Calculated properties

When AlMnIr₂ (space group P4/mmm) is calculated with r2SCAN, the magnitude of the Al quadrupole coupling constant is 1.63 MHz and the highest NQR transition frequency for Al is 0.488 MHz.